Calculated properties

1. amorphous Al2O3 surface with an OH density of 7.2 nm⁻², reaction Si3H8 → SiH(SiH3)2* + H*, 1.11 nm² cell: r²SCAN+rVV10 (remark: this method missed its lab check on barriers; a higher saddle may lie on the way; includes a surface proton's move; one patch of a glass that a learned potential made; the slab has a lower form) reaction barrier from the adsorbed state 1.48 eV